Relaxed structures from a DFT study of the etch step (*O)2SiF2 + HCl(g) → (*O)SiClF2 + *OH (HCl breaking the Si-O back bond; once the site has reacted with 1 HF) on amorphous SiO2 with 4.1 F per nm²

They can include metastable forms, forms that only their symmetry keeps from distorting, and reference structures, such as a clean host or a free molecule. Many lattices were held, and may come from another functional. Learned potentials proposed many of the starting structures, and made any amorphous part.

A slab (1 Cl, 7 F, 8 H, 54 O and 29 Si atoms), relaxed in r2SCAN+rVV10 with the first 34 atoms held:
99
Lattice="12.0481 0 0 -0.1842 12.0409 0 0 0 25" pbc="T T F"
H 6.495 8.504 6
H 1.397 2.37 6.221
H 5.891 4.253 6.189
H 11.44 11.547 6.235
O 0.269 11.591 6.618
O 0.771 2.226 6.933
O 8.161 3.645 7.092
H 10.633 4.226 7.212
Si 6.606 3.958 7.436
Si 6.571 8.685 7.449
Si 0.771 0.764 7.654
O 7.192 10.182 7.744
H 2.94 4.14 7.884
Si 9.444 3.98 8.027
O 5.941 2.668 8.148
O 7.549 7.546 8.092
O 5.076 8.57 8.086
O 2.237 0.405 8.21
O 6.488 5.182 8.481
O 9.145 0.083 8.704
O 11.695 0.874 8.784
O 9.067 5.368 8.81
O 3.884 10.753 8.875
O 9.703 2.679 8.951
Si 7.654 6.183 8.968
Si 7.948 10.878 9.001
Si 3.326 0.06 9.347
Si 10.2 1.178 9.301
Si 4.285 9.267 9.312
O 8.806 9.659 9.647
O 2.968 8.441 9.835
O 6.863 11.426 10.101
O 5.329 9.28 10.562
O 2.308 11.819 10.685
Si 2.951 4.265 9.35
O 2.99 5.865 9.498
Si 5.346 2.513 9.643
O 4.486 1.145 9.657
O 4.321 3.7 10.008
O 1.711 3.583 10.167
O 7.337 6.465 10.53
Si 2.85 7.024 10.581
O 6.603 2.645 10.654
O 10.262 1.055 10.905
Si 9.248 9.504 11.206
O 1.426 6.802 11.317
O 10.784 9.916 11.399
O 4.147 7.047 11.587
Si 1.271 3.261 11.712
Si 7.145 11.526 11.706
O 11.706 3.099 11.769
O 9.01 8.011 11.762
O 9.024 3.154 11.891
Si 4.992 8.424 11.93
Si 10.37 2.217 12.042
Si 7.53 2.518 11.973
Si 7.685 7.105 11.969
Si 2.035 0.286 12.142
O 8.315 10.493 12.078
O 7.802 0.944 12.165
O 2.022 1.91 12.224
O 0.338 11.812 12.296
O 6.43 7.992 12.515
O 1.695 4.548 12.634
Si 11.605 10.457 12.679
O 5.908 11.234 12.723
Si 1.195 6.089 12.762
O 4.023 9.258 12.906
O 7.993 5.973 13.069
O 0.579 9.267 13.067
O 6.713 3.093 13.243
H 4.339 5.931 13.207
O 11.716 6.126 13.323
O 2.77 11.609 13.266
O 10.425 1.521 13.484
O 1.993 7.085 13.784
O 10.629 10.907 13.892
Si 3.41 10.301 13.987
F 4.35 2.468 14.136
Si 1.26 8.457 14.3
Si 5.954 11.462 14.342
Cl 4.704 5.617 14.401
Si 5.885 2.477 14.477
Si 10.683 0.349 14.57
Si 8.507 5.745 14.572
F 8.992 4.255 14.706
O 6.324 0.953 14.76
Si 11.325 6.564 14.853
O 9.733 6.734 14.93
O 2.35 9.481 14.91
F 7.196 10.686 14.944
O 4.608 10.825 14.938
F 0.026 0.687 15.241
O 0.053 7.937 15.26
F 7.391 6.006 15.633
O 9.543 0.352 15.693
H 8.705 11.686 15.686
F 6.153 3.298 15.778
F 11.785 5.423 15.833

A slab (1 Cl, 7 F, 8 H, 54 O and 29 Si atoms), relaxed in r2SCAN+rVV10 with the first 34 atoms held:
99
Lattice="12.0481 0 0 -0.1842 12.0409 0 0 0 25" pbc="T T F"
H 6.495 8.504 6
H 1.397 2.37 6.221
H 5.891 4.253 6.189
H 11.44 11.547 6.235
O 0.269 11.591 6.618
O 0.771 2.226 6.933
O 8.161 3.645 7.092
H 10.633 4.226 7.212
Si 6.606 3.958 7.436
Si 6.571 8.685 7.449
Si 0.771 0.764 7.654
O 7.192 10.182 7.744
H 2.94 4.14 7.884
Si 9.444 3.98 8.027
O 5.941 2.668 8.148
O 7.549 7.546 8.092
O 5.076 8.57 8.086
O 2.237 0.405 8.21
O 6.488 5.182 8.481
O 9.145 0.083 8.704
O 11.695 0.874 8.784
O 9.067 5.368 8.81
O 3.884 10.753 8.875
O 9.703 2.679 8.951
Si 7.654 6.183 8.968
Si 7.948 10.878 9.001
Si 3.326 0.06 9.347
Si 10.2 1.178 9.301
Si 4.285 9.267 9.312
O 8.806 9.659 9.647
O 2.968 8.441 9.835
O 6.863 11.426 10.101
O 5.329 9.28 10.562
O 2.308 11.819 10.685
Si 2.95 4.28 9.352
O 2.999 5.875 9.502
Si 5.333 2.512 9.635
O 4.487 1.143 9.654
O 4.321 3.703 10.005
O 1.711 3.6 10.171
O 7.335 6.433 10.538
Si 2.87 7.028 10.599
O 6.587 2.633 10.665
O 10.247 1.051 10.906
Si 9.243 9.502 11.21
O 1.452 6.799 11.347
O 10.78 9.884 11.428
O 4.162 7.061 11.589
Si 1.27 3.269 11.714
O 8.999 8.003 11.748
Si 7.123 11.511 11.709
O 11.699 3.107 11.757
Si 7.557 2.485 11.936
O 9.031 3.144 11.897
Si 4.982 8.431 11.941
Si 10.391 2.204 12.045
Si 7.666 7.118 11.957
Si 2.013 0.277 12.137
O 8.304 10.492 12.079
O 7.783 0.936 12.203
O 1.985 1.897 12.2
O 0.32 11.788 12.272
O 6.434 8.014 12.511
O 1.688 4.535 12.655
Si 11.609 10.434 12.701
O 5.859 11.251 12.676
Si 1.235 6.09 12.795
O 4.036 9.272 12.933
O 7.966 6.002 13.104
O 0.587 9.254 13.108
O 6.757 3.257 13.217
H 6.809 4.244 13.183
O 2.737 11.602 13.261
O 11.749 6.14 13.353
O 10.426 1.514 13.487
O 2.041 7.078 13.819
O 10.636 10.909 13.908
Si 3.421 10.328 14.002
F 3.942 2.517 14.05
Si 5.824 11.751 14.245
O 5.982 1.283 14.339
Cl 5.034 4.997 14.286
Si 1.301 8.449 14.333
Si 5.434 2.855 14.49
Si 10.757 0.358 14.584
Si 8.3 6.195 14.687
Si 11.318 6.593 14.864
O 9.738 6.871 14.898
O 2.382 9.488 14.935
O 4.599 10.949 14.917
F 7.159 11.235 14.94
F 0.149 0.688 15.14
F 8.266 4.757 15.311
O 0.106 7.918 15.305
F 7.252 7.123 15.381
H 8.69 12.021 15.72
O 9.736 0.401 15.81
F 11.648 5.419 15.856
F 5.796 3.007 16.022

A slab (1 Cl, 7 F, 8 H, 54 O and 29 Si atoms), relaxed in r2SCAN+rVV10 with the first 34 atoms held:
99
Lattice="12.0481 0 0 -0.1842 12.0409 0 0 0 25" pbc="T T F"
H 6.495 8.504 6
H 1.397 2.37 6.221
H 5.891 4.253 6.189
H 11.44 11.547 6.235
O 0.269 11.591 6.618
O 0.771 2.226 6.933
O 8.161 3.645 7.092
H 10.633 4.226 7.212
Si 6.606 3.958 7.436
Si 6.571 8.685 7.449
Si 0.771 0.764 7.654
O 7.192 10.182 7.744
H 2.94 4.14 7.884
Si 9.444 3.98 8.027
O 5.941 2.668 8.148
O 7.549 7.546 8.092
O 5.076 8.57 8.086
O 2.237 0.405 8.21
O 6.488 5.182 8.481
O 9.145 0.083 8.704
O 11.695 0.874 8.784
O 9.067 5.368 8.81
O 3.884 10.753 8.875
O 9.703 2.679 8.951
Si 7.654 6.183 8.968
Si 7.948 10.878 9.001
Si 3.326 0.06 9.347
Si 10.2 1.178 9.301
Si 4.285 9.267 9.312
O 8.806 9.659 9.647
O 2.968 8.441 9.835
O 6.863 11.426 10.101
O 5.329 9.28 10.562
O 2.308 11.819 10.685
Si 2.968 4.264 9.354
O 2.996 5.864 9.496
Si 5.356 2.505 9.638
O 4.483 1.145 9.659
O 4.338 3.699 10.014
O 1.731 3.58 10.179
O 7.338 6.478 10.528
O 6.661 2.615 10.577
Si 2.871 7.02 10.587
O 10.253 1.032 10.904
Si 9.248 9.531 11.21
O 1.457 6.788 11.344
O 10.795 9.903 11.406
O 4.169 7.038 11.577
Si 1.284 3.246 11.717
Si 7.142 11.568 11.711
O 11.723 3.066 11.766
O 8.992 8.043 11.785
Si 7.53 2.565 11.945
O 9.054 3.147 11.865
Si 4.984 8.415 11.924
Si 10.379 2.196 12.038
Si 7.674 7.13 11.961
Si 2.045 0.274 12.147
O 8.341 10.557 12.068
O 7.737 0.992 12.222
O 2.037 1.898 12.235
O 0.353 11.792 12.305
O 6.422 7.998 12.532
O 1.699 4.522 12.66
Si 11.623 10.434 12.685
O 5.917 11.231 12.734
Si 1.227 6.073 12.784
O 4.01 9.249 12.898
O 7.959 5.962 13.047
O 6.678 3.268 13.121
H 6.58 4.225 13.074
O 0.597 9.238 13.064
O 11.739 6.121 13.336
O 2.784 11.604 13.276
O 10.425 1.494 13.478
O 2.023 7.057 13.823
O 10.655 10.883 13.905
Si 3.414 10.287 13.988
Si 1.277 8.438 14.307
Si 5.954 11.455 14.349
Si 10.706 0.333 14.57
Si 8.493 5.798 14.563
O 6.259 0.948 14.797
Cl 3.894 2.814 14.815
F 8.98 4.32 14.751
Si 11.311 6.58 14.848
O 9.716 6.797 14.882
O 2.356 9.471 14.918
F 7.221 10.704 14.933
O 4.62 10.785 14.943
F 0.055 0.69 15.219
O 0.062 7.934 15.267
F 7.314 6.099 15.546
O 9.588 0.327 15.717
Si 5.548 2.086 15.688
H 8.734 11.677 15.69
F 11.697 5.435 15.854
F 6.561 3.239 15.995
F 5.14 1.447 17.066

A slab (1 Cl, 7 F, 8 H, 54 O and 29 Si atoms), relaxed in r2SCAN+rVV10 with the first 34 atoms held:
99
Lattice="12.0481 0 0 -0.1842 12.0409 0 0 0 25" pbc="T T F"
H 6.495 8.504 6
H 1.397 2.37 6.221
H 5.891 4.253 6.189
H 11.44 11.547 6.235
O 0.269 11.591 6.618
O 0.771 2.226 6.933
O 8.161 3.645 7.092
H 10.633 4.226 7.212
Si 6.606 3.958 7.436
Si 6.571 8.685 7.449
Si 0.771 0.764 7.654
O 7.192 10.182 7.744
H 2.94 4.14 7.884
Si 9.444 3.98 8.027
O 5.941 2.668 8.148
O 7.549 7.546 8.092
O 5.076 8.57 8.086
O 2.237 0.405 8.21
O 6.488 5.182 8.481
O 9.145 0.083 8.704
O 11.695 0.874 8.784
O 9.067 5.368 8.81
O 3.884 10.753 8.875
O 9.703 2.679 8.951
Si 7.654 6.183 8.968
Si 7.948 10.878 9.001
Si 3.326 0.06 9.347
Si 10.2 1.178 9.301
Si 4.285 9.267 9.312
O 8.806 9.659 9.647
O 2.968 8.441 9.835
O 6.863 11.426 10.101
O 5.329 9.28 10.562
O 2.308 11.819 10.685
Si 2.958 4.266 9.352
O 2.976 5.864 9.496
Si 5.347 2.513 9.639
O 4.482 1.147 9.661
O 4.332 3.706 10.007
O 1.73 3.566 10.177
O 7.334 6.47 10.524
O 6.622 2.628 10.628
Si 2.864 7.021 10.588
O 10.26 1.047 10.906
Si 9.233 9.518 11.214
O 1.447 6.799 11.344
O 10.768 9.924 11.429
O 4.164 7.035 11.572
Si 1.288 3.248 11.72
Si 7.131 11.549 11.707
O 11.721 3.086 11.767
O 9.002 8.024 11.764
O 9.044 3.159 11.878
Si 4.99 8.404 11.924
Si 10.381 2.214 12.034
Si 7.543 2.541 11.952
Si 7.682 7.11 11.959
Si 2.042 0.268 12.148
O 8.292 10.506 12.084
O 7.789 0.965 12.194
O 2.021 1.891 12.241
O 0.35 11.786 12.313
O 6.43 7.985 12.524
O 1.704 4.528 12.65
Si 11.605 10.441 12.706
O 5.865 11.287 12.695
Si 1.222 6.074 12.781
O 4.019 9.237 12.903
O 8.015 5.964 13.038
O 0.56 9.235 13.096
O 6.73 3.196 13.182
O 11.735 6.113 13.337
O 2.782 11.59 13.27
O 10.423 1.522 13.482
F 4.239 2.945 13.799
O 2.017 7.058 13.819
O 10.649 10.921 13.928
Si 3.416 10.275 13.991
Si 5.702 2.697 14.312
Si 1.266 8.427 14.321
Si 5.845 11.621 14.294
Si 10.728 0.374 14.577
O 5.927 1.14 14.623
Si 8.451 5.809 14.574
F 8.829 4.308 14.841
Si 11.315 6.545 14.86
O 9.721 6.739 14.929
O 2.352 9.463 14.919
O 4.629 10.791 14.927
F 7.193 11.101 14.947
F 0.107 0.738 15.179
O 0.062 7.901 15.286
F 7.265 6.217 15.51
F 5.925 3.533 15.613
H 8.7 11.929 15.725
O 9.692 0.407 15.793
F 11.731 5.388 15.842
H 1.857 1.242 16.086
Cl 3.049 1.194 16.56

A slab (1 Cl, 7 F, 8 H, 54 O and 29 Si atoms), relaxed in r2SCAN+rVV10 with the first 34 atoms held:
99
Lattice="12.0481 0 0 -0.1842 12.0409 0 0 0 25" pbc="T T F"
H 6.495 8.504 6
H 1.397 2.37 6.221
H 5.891 4.253 6.189
H 11.44 11.547 6.235
O 0.269 11.591 6.618
O 0.771 2.226 6.933
O 8.161 3.645 7.092
H 10.633 4.226 7.212
Si 6.606 3.958 7.436
Si 6.571 8.685 7.449
Si 0.771 0.764 7.654
O 7.192 10.182 7.744
H 2.94 4.14 7.884
Si 9.444 3.98 8.027
O 5.941 2.668 8.148
O 7.549 7.546 8.092
O 5.076 8.57 8.086
O 2.237 0.405 8.21
O 6.488 5.182 8.481
O 9.145 0.083 8.704
O 11.695 0.874 8.784
O 9.067 5.368 8.81
O 3.884 10.753 8.875
O 9.703 2.679 8.951
Si 7.654 6.183 8.968
Si 7.948 10.878 9.001
Si 3.326 0.06 9.347
Si 10.2 1.178 9.301
Si 4.285 9.267 9.312
O 8.806 9.659 9.647
O 2.968 8.441 9.835
O 6.863 11.426 10.101
O 5.329 9.28 10.562
O 2.308 11.819 10.685
Si 2.952 4.266 9.35
O 2.992 5.865 9.498
Si 5.347 2.513 9.643
O 4.486 1.145 9.658
O 4.321 3.7 10.008
O 1.713 3.582 10.167
O 7.338 6.463 10.531
Si 2.85 7.024 10.581
O 6.604 2.645 10.653
O 10.262 1.055 10.905
Si 9.249 9.504 11.205
O 1.427 6.8 11.319
O 10.786 9.913 11.4
O 4.148 7.047 11.586
Si 1.272 3.259 11.712
Si 7.146 11.527 11.706
O 11.707 3.098 11.768
O 9.011 8.011 11.761
O 9.026 3.154 11.894
Si 4.992 8.423 11.929
Si 10.372 2.216 12.042
Si 7.531 2.519 11.973
Si 7.686 7.106 11.968
Si 2.035 0.285 12.143
O 8.317 10.494 12.078
O 7.803 0.945 12.164
O 2.022 1.908 12.224
O 0.34 11.808 12.298
O 6.431 7.993 12.514
O 1.697 4.546 12.634
Si 11.606 10.453 12.681
O 5.91 11.234 12.723
Si 1.197 6.087 12.763
O 4.024 9.257 12.906
O 7.993 5.979 13.075
O 0.579 9.262 13.069
O 6.714 3.094 13.241
H 4.334 5.897 13.203
O 11.719 6.123 13.328
O 2.771 11.608 13.266
O 10.428 1.519 13.483
O 1.998 7.082 13.782
O 10.63 10.903 13.893
Si 3.412 10.301 13.987
F 4.354 2.475 14.142
Si 1.265 8.453 14.301
Si 5.955 11.464 14.342
Cl 4.706 5.619 14.403
Si 5.89 2.48 14.479
Si 10.68 0.346 14.57
Si 8.487 5.787 14.59
O 6.326 0.954 14.76
F 8.929 4.289 14.773
Si 11.324 6.566 14.856
O 9.734 6.754 14.927
O 2.353 9.479 14.91
F 7.195 10.685 14.945
O 4.608 10.828 14.938
F 0.018 0.686 15.249
O 0.062 7.932 15.266
F 7.37 6.116 15.632
O 9.534 0.348 15.686
H 8.695 11.683 15.675
F 6.162 3.302 15.779
F 11.764 5.42 15.84

A slab (1 Cl, 7 F, 8 H, 54 O and 29 Si atoms), relaxed in r2SCAN+rVV10 with the first 34 atoms held:
99
Lattice="12.0481 0 0 -0.1842 12.0409 0 0 0 25" pbc="T T F"
H 6.495 8.504 6
H 1.397 2.37 6.221
H 5.891 4.253 6.189
H 11.44 11.547 6.235
O 0.269 11.591 6.618
O 0.771 2.226 6.933
O 8.161 3.645 7.092
H 10.633 4.226 7.212
Si 6.606 3.958 7.436
Si 6.571 8.685 7.449
Si 0.771 0.764 7.654
O 7.192 10.182 7.744
H 2.94 4.14 7.884
Si 9.444 3.98 8.027
O 5.941 2.668 8.148
O 7.549 7.546 8.092
O 5.076 8.57 8.086
O 2.237 0.405 8.21
O 6.488 5.182 8.481
O 9.145 0.083 8.704
O 11.695 0.874 8.784
O 9.067 5.368 8.81
O 3.884 10.753 8.875
O 9.703 2.679 8.951
Si 7.654 6.183 8.968
Si 7.948 10.878 9.001
Si 3.326 0.06 9.347
Si 10.2 1.178 9.301
Si 4.285 9.267 9.312
O 8.806 9.659 9.647
O 2.968 8.441 9.835
O 6.863 11.426 10.101
O 5.329 9.28 10.562
O 2.308 11.819 10.685
Si 2.962 4.269 9.351
O 2.993 5.867 9.493
Si 5.347 2.511 9.638
O 4.484 1.145 9.659
O 4.332 3.703 10.01
O 1.727 3.578 10.172
O 7.334 6.469 10.526
O 6.623 2.627 10.625
Si 2.866 7.022 10.587
O 10.259 1.047 10.905
Si 9.229 9.517 11.214
O 1.444 6.791 11.329
O 10.762 9.927 11.424
O 4.159 7.041 11.581
Si 1.288 3.254 11.715
Si 7.127 11.548 11.708
O 11.722 3.089 11.763
O 8.999 8.022 11.768
Si 7.548 2.539 11.945
O 9.047 3.158 11.873
Si 4.985 8.409 11.929
Si 10.386 2.213 12.036
Si 7.678 7.111 11.96
Si 2.035 0.276 12.144
O 8.283 10.5 12.086
O 7.789 0.965 12.194
O 2.025 1.898 12.23
O 0.342 11.795 12.298
O 6.426 7.983 12.528
O 1.709 4.531 12.646
Si 11.6 10.45 12.698
O 5.863 11.295 12.702
Si 1.225 6.076 12.772
O 4.02 9.258 12.9
O 8.007 5.963 13.042
O 0.558 9.244 13.082
O 6.733 3.2 13.174
O 11.74 6.105 13.335
O 2.772 11.604 13.27
O 10.427 1.524 13.481
O 2.012 7.072 13.802
F 4.259 2.954 13.892
O 10.643 10.923 13.919
Si 3.407 10.288 13.987
Si 5.743 2.698 14.333
Si 1.263 8.439 14.308
Si 5.846 11.619 14.303
Si 8.517 5.738 14.541
Si 10.744 0.377 14.58
O 5.955 1.141 14.642
F 8.953 4.241 14.725
Si 11.341 6.539 14.862
O 9.742 6.703 14.934
O 2.339 9.481 14.912
O 4.599 10.835 14.934
F 7.18 11.067 14.955
F 0.12 0.724 15.171
O 0.062 7.911 15.276
F 6.01 3.531 15.63
F 7.347 6.033 15.552
H 8.717 11.908 15.727
O 9.692 0.413 15.786
F 11.78 5.393 15.846
H 5.544 6.704 16.071
Cl 4.573 7.541 16.099

A slab (1 Cl, 7 F, 8 H, 54 O and 29 Si atoms), relaxed in r2SCAN+rVV10 with the first 34 atoms held:
99
Lattice="12.0481 0 0 -0.1842 12.0409 0 0 0 25" pbc="T T F"
H 6.495 8.504 6
H 1.397 2.37 6.221
H 5.891 4.253 6.189
H 11.44 11.547 6.235
O 0.269 11.591 6.618
O 0.771 2.226 6.933
O 8.161 3.645 7.092
H 10.633 4.226 7.212
Si 6.606 3.958 7.436
Si 6.571 8.685 7.449
Si 0.771 0.764 7.654
O 7.192 10.182 7.744
H 2.94 4.14 7.884
Si 9.444 3.98 8.027
O 5.941 2.668 8.148
O 7.549 7.546 8.092
O 5.076 8.57 8.086
O 2.237 0.405 8.21
O 6.488 5.182 8.481
O 9.145 0.083 8.704
O 11.695 0.874 8.784
O 9.067 5.368 8.81
O 3.884 10.753 8.875
O 9.703 2.679 8.951
Si 7.654 6.183 8.968
Si 7.948 10.878 9.001
Si 3.326 0.06 9.347
Si 10.2 1.178 9.301
Si 4.285 9.267 9.312
O 8.806 9.659 9.647
O 2.968 8.441 9.835
O 6.863 11.426 10.101
O 5.329 9.28 10.562
O 2.308 11.819 10.685
Si 2.941 4.273 9.352
O 2.981 5.87 9.501
Si 5.338 2.516 9.638
O 4.485 1.143 9.656
O 4.306 3.694 10.007
O 1.699 3.594 10.176
O 7.35 6.477 10.527
O 6.594 2.669 10.644
Si 2.872 7.026 10.596
O 10.25 1.038 10.905
Si 9.278 9.53 11.197
O 1.458 6.798 11.355
O 10.835 9.878 11.374
O 4.168 7.051 11.581
Si 1.258 3.258 11.715
Si 7.159 11.544 11.71
O 11.695 3.077 11.777
O 9.006 8.053 11.774
O 9.034 3.151 11.893
Si 4.995 8.418 11.93
Si 10.361 2.199 12.036
Si 7.521 2.558 11.964
Si 7.692 7.13 11.958
Si 2.042 0.283 12.143
O 8.41 10.589 12.053
O 7.741 0.983 12.179
O 2.003 1.905 12.225
O 0.345 11.798 12.303
O 6.436 7.995 12.525
O 1.66 4.526 12.666
Si 11.657 10.41 12.654
Si 1.224 6.084 12.794
O 5.98 11.151 12.752
O 4.033 9.258 12.913
O 8.036 5.991 13.045
O 0.643 9.236 13.046
O 6.769 3.259 13.206
F 4.524 4.514 13.248
O 11.736 6.154 13.348
O 2.761 11.601 13.27
O 10.401 1.482 13.479
F 4.527 1.997 13.482
O 2.033 7.053 13.838
Si 5.314 3.306 13.878
O 10.674 10.832 13.88
Si 3.437 10.315 13.989
Si 1.31 8.45 14.309
Si 6.076 11.276 14.388
Si 10.628 0.272 14.514
Si 8.472 5.875 14.583
O 6.668 0.685 14.938
F 8.862 4.384 14.891
Si 11.325 6.615 14.862
O 9.732 6.822 14.931
O 2.382 9.487 14.922
F 7.158 10.22 14.888
O 4.626 10.848 14.937
H 7.611 0.81 15.148
O 0.078 7.973 15.267
F 11.91 0.637 15.357
O 9.323 0.192 15.479
F 7.278 6.288 15.51
H 8.885 11.342 15.75
Cl 5.377 3.559 15.855
F 11.735 5.474 15.867

A slab (1 Cl, 7 F, 8 H, 54 O and 29 Si atoms), relaxed in r2SCAN+rVV10 with the first 34 atoms held:
99
Lattice="12.0481 0 0 -0.1842 12.0409 0 0 0 25" pbc="T T F"
H 6.495 8.504 6
H 1.397 2.37 6.221
H 5.891 4.253 6.189
H 11.44 11.547 6.235
O 0.269 11.591 6.618
O 0.771 2.226 6.933
O 8.161 3.645 7.092
H 10.633 4.226 7.212
Si 6.606 3.958 7.436
Si 6.571 8.685 7.449
Si 0.771 0.764 7.654
O 7.192 10.182 7.744
H 2.94 4.14 7.884
Si 9.444 3.98 8.027
O 5.941 2.668 8.148
O 7.549 7.546 8.092
O 5.076 8.57 8.086
O 2.237 0.405 8.21
O 6.488 5.182 8.481
O 9.145 0.083 8.704
O 11.695 0.874 8.784
O 9.067 5.368 8.81
O 3.884 10.753 8.875
O 9.703 2.679 8.951
Si 7.654 6.183 8.968
Si 7.948 10.878 9.001
Si 3.326 0.06 9.347
Si 10.2 1.178 9.301
Si 4.285 9.267 9.312
O 8.806 9.659 9.647
O 2.968 8.441 9.835
O 6.863 11.426 10.101
O 5.329 9.28 10.562
O 2.308 11.819 10.685
Si 2.934 4.269 9.352
O 2.966 5.866 9.502
Si 5.337 2.52 9.64
O 4.484 1.146 9.657
O 4.302 3.698 10.006
O 1.694 3.582 10.175
O 7.354 6.478 10.528
Si 2.867 7.026 10.593
O 6.587 2.677 10.653
O 10.249 1.038 10.905
Si 9.283 9.53 11.195
O 1.453 6.807 11.355
O 10.841 9.884 11.368
O 4.168 7.047 11.571
Si 1.26 3.251 11.718
Si 7.16 11.535 11.709
O 11.698 3.062 11.793
O 9.011 8.054 11.774
O 9.022 3.143 11.898
Si 4.997 8.414 11.927
Si 10.353 2.195 12.041
Si 7.506 2.549 11.976
Si 7.698 7.128 11.961
Si 2.055 0.285 12.148
O 8.417 10.589 12.051
O 7.732 0.975 12.175
O 2.027 1.909 12.231
O 0.357 11.802 12.314
O 6.437 7.988 12.523
Si 11.665 10.411 12.65
O 1.662 4.531 12.653
O 5.984 11.128 12.748
Si 1.22 6.087 12.79
O 4.031 9.246 12.912
O 8.047 5.989 13.045
O 0.651 9.235 13.036
O 6.75 3.221 13.226
O 11.735 6.153 13.349
O 2.789 11.608 13.267
O 10.385 1.47 13.482
O 2.032 7.055 13.836
O 10.681 10.826 13.878
F 4.524 2.113 14.008
Si 3.45 10.313 13.989
Cl 4.574 5.028 14.08
Si 5.545 3.281 14.278
Si 1.313 8.454 14.304
Si 6.107 11.217 14.386
Si 10.665 0.27 14.512
Si 8.527 5.803 14.562
F 9.011 4.32 14.759
O 6.748 0.609 14.94
Si 11.336 6.614 14.868
O 9.74 6.797 14.946
O 2.383 9.493 14.916
F 7.162 10.126 14.856
O 4.646 10.827 14.938
H 7.69 0.706 15.173
F 11.985 0.629 15.3
O 0.078 7.982 15.261
O 9.398 0.208 15.53
F 7.338 6.069 15.546
F 6.09 3.211 15.744
F 11.774 5.481 15.87
H 9.054 11.394 15.945

A slab (1 Cl, 7 F, 8 H, 54 O and 29 Si atoms), relaxed in r2SCAN+rVV10 with the first 34 atoms held:
99
Lattice="12.0481 0 0 -0.1842 12.0409 0 0 0 25" pbc="T T F"
H 6.495 8.504 6
H 1.397 2.37 6.221
H 5.891 4.253 6.189
H 11.44 11.547 6.235
O 0.269 11.591 6.618
O 0.771 2.226 6.933
O 8.161 3.645 7.092
H 10.633 4.226 7.212
Si 6.606 3.958 7.436
Si 6.571 8.685 7.449
Si 0.771 0.764 7.654
O 7.192 10.182 7.744
H 2.94 4.14 7.884
Si 9.444 3.98 8.027
O 5.941 2.668 8.148
O 7.549 7.546 8.092
O 5.076 8.57 8.086
O 2.237 0.405 8.21
O 6.488 5.182 8.481
O 9.145 0.083 8.704
O 11.695 0.874 8.784
O 9.067 5.368 8.81
O 3.884 10.753 8.875
O 9.703 2.679 8.951
Si 7.654 6.183 8.968
Si 7.948 10.878 9.001
Si 3.326 0.06 9.347
Si 10.2 1.178 9.301
Si 4.285 9.267 9.312
O 8.806 9.659 9.647
O 2.968 8.441 9.835
O 6.863 11.426 10.101
O 5.329 9.28 10.562
O 2.308 11.819 10.685
Si 2.936 4.268 9.351
O 2.966 5.866 9.498
Si 5.337 2.521 9.636
O 4.486 1.146 9.659
O 4.304 3.698 10.011
O 1.697 3.579 10.171
O 7.362 6.464 10.533
O 6.609 2.691 10.62
Si 2.856 7.024 10.589
O 10.237 1.031 10.904
Si 9.287 9.54 11.196
O 1.44 6.801 11.346
O 10.843 9.872 11.383
O 4.154 7.04 11.575
Si 1.26 3.246 11.714
Si 7.161 11.538 11.713
O 11.699 3.062 11.781
O 8.993 8.069 11.778
Si 7.521 2.564 11.945
O 9.04 3.131 11.902
Si 4.983 8.409 11.921
Si 7.69 7.133 11.961
O 8.439 10.622 12.043
Si 2.044 0.276 12.148
Si 10.369 2.175 12.053
O 7.659 0.99 12.2
O 2.013 1.899 12.227
O 0.353 11.785 12.293
O 6.418 7.979 12.512
O 1.675 4.527 12.648
Si 11.644 10.416 12.677
Si 1.214 6.081 12.783
O 6.014 11.076 12.766
O 4.02 9.246 12.907
O 8.034 6.024 13.082
O 0.624 9.23 13.068
O 6.755 3.299 13.166
O 11.73 6.137 13.345
O 2.779 11.603 13.275
O 10.402 1.458 13.485
F 4.483 2.146 13.533
O 2.031 7.047 13.825
O 10.674 10.86 13.894
Si 3.428 10.301 13.99
Si 5.48 3.221 14.112
Si 1.299 8.436 14.317
Cl 4.602 4.991 14.353
Si 6.146 10.975 14.395
Si 10.756 0.306 14.576
Si 8.363 6.033 14.654
F 7.042 9.732 14.747
Si 11.331 6.575 14.871
O 2.377 9.473 14.924
O 4.641 10.799 14.94
O 9.746 6.787 14.972
O 7.075 0.184 15.098
F 0.145 0.649 15.143
F 8.439 4.541 15.145
O 0.091 7.927 15.284
H 6.579 0.944 15.43
F 5.903 2.654 15.532
F 7.222 6.743 15.459
H 8.786 0.239 15.629
O 9.739 0.315 15.803
F 11.755 5.412 15.844
